Calculated properties

hexagonal MoMgN2 (11-20) surface (space group P63/mmc, #194), 4.3 Å thin film / r2SCAN+D3(BJ) / electron affinity (EA) 3.82 eV